First-principles data

monoclinic Na₉U₃Si₄O₂₀F₂ (space group P2/m); r2SCAN+U shifted to the HSE06 gap; computed absorption threshold measured from the band-gap energy 2.46 eV; direct optical absorption onset E_onset at 10 μm⁻¹ 4.85 eV; linear absorption coefficient (direct transitions, 589 nm) 0.00 per μm; photovoltaic efficiency limit of a 0.5 μm film from direct optical transitions 0.7 %
monoclinic Ba₂LaCo₂TaO₈ (space group P2/m); r2SCAN+U shifted to the HSE06 gap; computed absorption threshold measured from the band-gap energy 1.80 eV; direct optical absorption onset E_onset at 10 μm⁻¹ 4.41 eV; linear absorption coefficient (direct transitions, 589 nm) 0.012 per μm; photovoltaic efficiency limit of a 0.5 μm film from direct optical transitions 0.9 %
Cs3Rb2CuSb2 (space group R-3m); r2SCAN+rVV10 shifted to the HSE06 gap; computed absorption threshold measured from the band-gap energy 0.47 eV; direct optical absorption onset E_onset at 10 μm⁻¹ 2.20 eV; linear absorption coefficient (direct transitions, 589 nm) 3.3 per μm; photovoltaic efficiency limit of a 0.5 μm film from direct optical transitions 17.5 %
trigonal CsRbCeBr₆ (space group P-31c); r2SCAN+rVV10 shifted to the HSE06 gap; computed absorption threshold measured from the band-gap energy 0.19 eV; direct optical absorption onset E_onset at 10 μm⁻¹ 2.86 eV; linear absorption coefficient (direct transitions, 589 nm) 0.00 per μm; photovoltaic efficiency limit of a 0.5 μm film from direct optical transitions 6.6 %